DFT results

| formula | symmetry | system | method | calculated smallest direct gap [eV] | measured |
|---|---|---|---|---|---|
| CdSe | P42/mnm, no. 136 | on the lattice of CdS | DFT (PBEsol) | 0.903 | unstrained CdSe (wurtzite, P63mc): band gap = 1.75 eV (300 K) |
| AlBP2 | P-4m2, no. 115 | -1% biaxial strain in the (001) plane | B3LYP | 2.269 | - |